gaseous CoBr(CO)3⁺, doublet, cation of: bromotricarbonylcobalt / ωB97X-D3(BJ) (remark: a ground state's spin is unsure) / Hirshfeld spin population per carbonyl ligand -0.01
gaseous CoH(CO)3⁺, doublet, cation of: tricarbonylhydridocobalt / ωB97X-D3(BJ) / Hirshfeld spin population per carbonyl ligand -0.01